DFT results

compound  system  method  remark  result
amorphous gallium-zinc oxide (1:2 Ga:Zn)  Ga atom (neighbours O at 1.85, 1.87 and 1.88 Å; H at 1.64 Å; nearest metal Zn at 2.96 Å; 1.64 Å from the defect) at an O vacancy holding one H (charge +1; as H on metal; the missing O was bonded to 1 Ga and 3 Zn; nearest metals Ga at 1.8 Å, Zn at 2.0 Å, Zn at 2.3 Å, Zn at 3.1 Å and Ga at 3.4 Å)  r²SCAN  such values missed their lab check; a learned potential made the glass; includes a lasting rearrangement of the glass; the sign means little, as η is near 1  C_Q(⁷¹Ga) -9.6 MHz; asymmetry η$_Q$ of the quadrupole coupling tensor 0.98
amorphous indium-gallium oxide (2:1 In:Ga)  Ga atom (bonded to 5 O; 3.72 Å from the defect) at an O vacancy with one H 2.8 Å away (charge -1; as H on metal; the missing O was bonded to 2 In and 2 Ga; the metals nearest to the vacant site are In at 1.8 Å, Ga at 1.9 Å, In at 2.2 Å, Ga at 2.5 Å and Ga at 3.6 Å)  HSE06 on r2SCAN geometries  such values missed their lab check; a learned potential made the glass; metals trap two of the electrons, and in HSE06 such forms are almost never as stable as charge +1; includes a lasting rearrangement of the glass  C_Q(⁷¹Ga) -5.9 MHz
amorphous gallium-zinc oxide (2:1 Ga:Zn)  Ga atom (with a share of the trapped electrons; neighbours O at 1.85, 1.93 and 2.05 Å; nearest metal Zn at 2.54 Å; 1.77 Å from the defect) at an O vacancy holding one H (charge -1; as H on metal; the missing O was bonded to 2 Ga and 2 Zn; nearest metals Ga at 1.8 Å, Zn at 2.1 Å, Zn at 2.1 Å, Ga at 2.4 Å and Ga at 3.3 Å)  r²SCAN  such values missed their lab check; a learned potential made the glass; metals trap two of the electrons; includes a lasting rearrangement of the glass  C_Q(⁷¹Ga) 29.2 MHz; asymmetry η$_Q$ of the quadrupole coupling tensor 0.81
amorphous indium-gallium oxide (1:5 In:Ga)  Ga atom (bonded to 4 O; 3.75 Å from the defect) at an O vacancy with one H 3.2 Å away (charge -1; as H on metal; the missing O was bonded to 3 Ga; the metals nearest to the vacant site are Ga at 1.6 Å, In at 1.8 Å, Ga at 2.1 Å, Ga at 3.1 Å and Ga at 3.4 Å)  HSE06 on r2SCAN geometries  such values missed their lab check; a learned potential made the glass; metals trap two of the electrons, and in HSE06 such forms are almost never as stable as charge +1; the sign means little, as η is near 1  C_Q(⁷¹Ga) 18.3 MHz